Ba2AlSnAs (P21/m) | optB88-vdW | atomic volume 36.0 Å³ per atom
orthorhombic tantalum rhodium phosphide (TaRhP) (Pnma), S_P, 1 of 8 replaced | r2SCAN+SOC (remark: doubtful: it includes the strain energy of another functional's geometry) | substitutional energy 1.41 eV
monoclinic AuPO4 (C2/c), Ge_Au, 1 of 6 replaced | HSE06 hybrid DFT | calculated max. energy gap near EF 1.987 eV | calculated HOMO-LUMO energy gap ΔEHL 1.987 eV | net magnetic moment of the simulation cell (spin only) 1 Bohr magnetons | highest spin magnetic moment among all atomic sites 0.615 Bohr magnetons
orthorhombic bismuth gallium oxide (BiGaO3) (Pnma), (100) surface, 8.4 Å thin film | N12-SX | electron affinity (EA) 2.46 eV
NbPdSi (P-62m), (10-10) surface, 14.8 Å film | HSE06 hybrid DFT | average DOS within approximately ±0.2 eV of the Fermi level 0.391 states/eV per atom
trigonal niobium tungsten telluride (NbWTe4) (P-3m1), neutral V_W, 48-atom supercell, referenced to the pure elements | MACE-MPA-0 (machine-learned potential) (remark: doubtful: it includes the strain energy of another functional's geometry) | E_form 1.29 eV
tetragonal zirconium palladium sulfide (Zr2PdS4) (I41/amd), neutral S_i, 28-atom supercell, referenced to the pure elements | MS0 (remark: doubtful: it includes the strain energy of another functional's geometry) | E_form 0.99 eV
YCuSb2 (P4/nmm), (100) surface, 4.3 Å film | rev-vdW-DF2 (remark: doubtful) | vacuum work function 4.43 eV
hexagonal intermetallic LaRh2Zn3 (P6/mmm), Pt_Rh, 1 of 12 replaced | vdW-DF2 | average DOS within approximately ±0.4 eV of the Fermi level 0.494 states/eV per atom
tetragonal SrCuO2, Cr_Cu, 1 of 8 replaced | HSE06 hybrid DFT | average DOS within approximately ±0.4 eV of the Fermi level 0.002 states/eV per atom | net magnetic moment of the simulation cell (spin only) 5 Bohr magnetons
hexagonal Cr4AuGeC2 (P-6m2), Sb_Cr (site 2 of 2), 1 of 16 replaced | HSE06 hybrid DFT (remark: doubtful: it includes the strain energy of another functional's geometry) | substitutional energy -11.08 eV
monoclinic zirconium niobium carbide (Zr2Nb2C3) (C2/m) | r2SCAN meta-GGA | average DOS within approximately ±0.4 eV of the Fermi level 0.307 states/eV per atom | isotropic shear modulus μ (Hill approximation) 140.8 GPa | aggregate Young's modulus Y (VRH) 344.0 GPa | Voigt-Reuss-Hill Poisson ratio ν_VRH 0.222 | speed of sound (longitudinal, polycrystalline) 7.527 km s⁻¹ | polycrystalline transverse sound velocity 4.500 km s⁻¹
trigonal titanium silicide (TiSi2) (P3212) | r2SCAN+rVV10 | average DOS within approximately ±0.4 eV of the Fermi level 0.378 states/eV per atom
monoclinic Cd8S3Se3Te2 (Pm), neutral V_Se (site 1 of 2), 32-atom supercell, referenced to the pure elements | r2SCAN+rVV10 (remark: doubtful: it includes the strain energy of another functional's geometry) | E_form 3.17 eV
Li2CaMgCl6 (R3), Sc substituting for Ca, 1 in 4 | DFT-LDA (remark: doubtful: it includes the strain energy of another functional's geometry) | substitutional energy 2.11 eV
orthorhombic scandium aluminum bismuth nitride (Sc4AlBiN2) (Amm2) | PET-OMAD-S (machine-learned potential) | atomic volume 16.5 Å³ per atom
monoclinic Be6Hg2Mg3ZnTe12 (Cm) | HSE06 hybrid DFT | calculated electronic band gap 1.64 eV
monoclinic indium selenide (In2Se) (C2/m), Tl_In (next to 4 In and 2 Se), 1 of 16 replaced | DFT (PBEsol) | substitutional energy -0.04 eV
tetragonal intermetallic Hf5AlPb2 (I4/mcm) | optB88-vdW (remark: doubtful: it includes the strain energy of another functional's geometry) | ΔEf -0.11 eV/atom
tetragonal barium lead hafnium oxide (Ba2Pb4HfO8) (I4/mmm) | r2SCAN meta-GGA | directional harmonic mean hole mass ⟨1/mh*⟩⁻¹ 0.372 mₑ
monoclinic rubidium lithium zirconium telluride (Rb2Li2ZrTe4) (C2), neutral Li_Zr, 36-atom supercell, referenced to the pure elements | SOGGA (remark: doubtful: it includes the strain energy of another functional's geometry) | E_form 2.39 eV
tetragonal intermetallic Ir3ZnGa2 (P4/mmm), Ni_Zn, 1 of 4 replaced | r2SCAN meta-GGA | substitutional energy 0.92 eV
hexagonal terbium nickel arsenide (Tb2NiAs2) (P63/mmc), Cu_Ni, 1 of 6 replaced | MACE-MPA-0 (machine-learned potential) | substitutional energy 0.34 eV
tetragonal Y2MnAsO8(100) (I-4m2), 10.6 Å thin film | DFT-LDA | ionization potential 5.97 eV
tetragonal intermetallic Hf2Ni9Al (P4/mmm), neutral V_Al, cell size N_atoms = 48 | DFT (PBEsol) | average DOS within approximately ±0.4 eV of the Fermi level 0.807 states/eV per atom | spin polarization near EF -17.68 % | net magnetic moment of the simulation cell (spin only) 3.48 Bohr magnetons | highest spin magnetic moment among all atomic sites 0.308 Bohr magnetons
tetragonal sodium neodymium oxide (NaNdO2) (I41/amd), (001) surface, 5.3 Å thin film | DFT (PBEsol) | vacuum work function 2.35 eV
monoclinic manganese aluminum telluride (MnAlTe4) (P2/m) | LDA (VWN) | magnetization M 0.46 μB per atom
rhombohedral potassium sodium yttrium chloride (KNa2YCl6) (R3), Te_Cl (site 1 of 2), 1 of 18 replaced | HSE06 hybrid DFT | calculated max. energy gap near EF 2.940 eV | calculated HOMO-LUMO energy gap ΔEHL 1.478 eV | net magnetic moment of the simulation cell (spin only) 1 Bohr magnetons | highest spin magnetic moment among all atomic sites 0.649 Bohr magnetons
Rb3O4F (I4/mmm), (100) surface, 4.0 Å film | r2SCAN+D3(BJ) (remark: doubtful: it includes the strain energy of another functional's geometry) | surface energy 0.36 J/m^2
SnNb2O6 (C2/c), V substituting for Nb, 1 in 8 | HSE06 hybrid DFT | calculated max. energy gap near EF 2.165 eV | calculated HOMO-LUMO energy gap ΔEHL 2.165 eV [experiment: undoped SnNb2O6 (C2/c): optical gap 2.3 eV (powder, diffuse reflectance)]
hexagonal Hf4SnC2Bi (P-6m2), Ga_Sn, 1 of 4 replaced | DFT-LDA (remark: doubtful: it includes the strain energy of another functional's geometry) | substitutional energy 0.13 eV
trigonal tantalum germanide (TaGe2) (P3212), Co_Ge, 1 of 18 replaced | r2SCAN+rVV10 (remark: doubtful: it includes the strain energy of another functional's geometry) | substitutional energy 0.57 eV